NiTeO4 [P21/c]
functional: r²SCAN+U+rVV10 (on a learned potential's structures, which DFT didn't relax again where its forces were small, with any size correction from that potential's own relaxations)
remark: here with no correction for the supercell's size
V_O hopping barrier E$_{mig}$ for the easiest percolating pathway: 1.14 eV

trigonal MgSrO$_2$ [P3$_1$21, #152], ion: O, by: vacancy, directions: 1
functional: r²SCAN (on a learned potential's structures, which DFT didn't relax again where its forces were small, with any size correction from that potential's own relaxations)
V_O hopping barrier E$_{mig}$ for the easiest percolating pathway: 0.77 eV

β-MoZnO$_4$, ion: O, by: vacancy, directions: 1
functional: r²SCAN+U+rVV10 (on a learned potential's structures, which DFT didn't relax again where its forces were small, with any size correction from that potential's own relaxations)
V_O hopping barrier E$_{mig}$ for the easiest percolating pathway: 0.67 eV

tetragonal NdNaO$_2$ [I4$_1$/amd, #141]
functional: r²SCAN (on a learned potential's structures, which DFT didn't relax again where its forces were small, with any size correction from that potential's own relaxations)
V_O hopping barrier E$_{mig}$ for the easiest percolating pathway: 0.78 eV

monoclinic Mn$_6$Ba$_7$O$_{19}$ [C2/m, #12]
functional: r²SCAN (on a learned potential's structures, which DFT didn't relax again where its forces were small, with any size correction from that potential's own relaxations)
V_O hopping barrier E$_{mig}$ for the easiest percolating pathway: 1.01 eV

rhombohedral Ni$_2$CdTeO$_6$ [R3, #146]
functional: r²SCAN+U (on a learned potential's structures, which DFT didn't relax again where its forces were small, with any size correction from that potential's own relaxations)
remark: here with no correction for the supercell's size
V_O hopping barrier E$_{mig}$ for the easiest percolating pathway: 1.86 eV

N-wollastonite (YSiO$_2$N) [C2/c, #15]
functional: r²SCAN (on a learned potential's structures, which DFT didn't relax again where its forces were small, with any size correction from that potential's own relaxations)
remark: here with no correction for the supercell's size
V_O hopping barrier E$_{mig}$ for the easiest percolating pathway: 1.43 eV